Crystal	Symmetry	System	Functional	Result
AgAl₆	I4/mmm	neutral vacant aluminum site (Va_Al) (site 1 of 3), 35-atom cell, Ag-rich	PET-MAD-S 1.6 (machine-learned potential)	energy of formation 0.74 eV
CoAu₂Cu₃Sn₆	P3m1	neutral vacant tin site (Va_Sn) (site 3 of 6), 36-atom cell, from the pure elements	r2SCAN meta-GGA	energy of formation 1.21 eV
Pb2SO4F2	C2/c	(001) surface, 16.4 Å film	r2SCAN meta-GGA	valence band maximum below the vacuum level 5.94 eV
MgHf₄Zr₅	P4/mmm	(110) surface plane, 8.9 Å film	HSE06 hybrid DFT	work function Φ 3.67 eV